HISS gives a (112̄0) slab of CsLaSTe (R3m) (4.5 Å film) an ionization potential of 5.37 eV.
optB88-vdW predicts that a (110) slab of CdHgS₂ (I4̄2d) (6.2 Å film) has an ionization potential of 5.80 eV.
r2SCAN meta-GGA predicts that a (100) slab of Ag₂GeHgSe₄ (I4̄2m) (8.8 Å film) has an ionization potential of 5.83 eV.
SCAN gives the (11-20) surface of NaBeP (P-6m2) (3.7 Å film) an ionization potential of 3.36 eV.
DFT (PBEsol) predicts that a free-standing 2D crystal of CdI₂ (cadmium iodide) has an ionization potential of 6.29 eV.
r2SCAN meta-GGA predicts that a (100) slab of O₈TiZr₃ (Cmmm) (10.1 Å film) has an ionization potential of 7.38 eV.
DFT-LDA predicts that a (110) slab of Ca₄F₂O₃ (C2/m) (12.6 Å film) has an ionization potential of 4.39 eV.
r2SCAN meta-GGA predicts that a (010) slab of CdCuGaS₃ (Cm) (3.8 Å film) has an ionization potential of 5.39 eV.
DFT (PBEsol) predicts that a (110) slab of O₄PbZr (I4₁/a) (3.7 Å film) has an ionization potential of 6.50 eV.
r2SCAN meta-GGA gives the point defect Br_I in a sheet of Ca₂I₆Mn (1 in 24) an ionization potential of 6.52 eV.
rVV10 gives a free-standing 2D crystal of GeTe₆Ti (C2/m) (1 layer) an ionization potential of 4.94 eV.
optB88-vdW predicts that a (101̄0) slab of KRhSe₂ (P3̄m1) (16.5 Å film) has an ionization potential of 3.05 eV.
rVV10 predicts that a sheet of Sn2TeS6 (P-31m) (1 layer) has an ionization potential of 6.42 eV.
r2SCAN meta-GGA gives a (010) slab of Ag₄Se₄Si (Cm) (8.8 Å film) an ionization potential of 5.66 eV.
r2SCAN+rVV10 gives a (001) slab of KNaO₂Zn (C2/c) (8.9 Å film) an ionization potential of 3.84 eV.
HLE17 predicts that a free-standing 2D crystal of MoPtS₆Sn (P312) (2 layers) (remark: doubtful: the cells may differ in a second way, such as a distortion that only some of them made, so their differences needn't come from the stated change) has an ionization potential of 7.23 eV.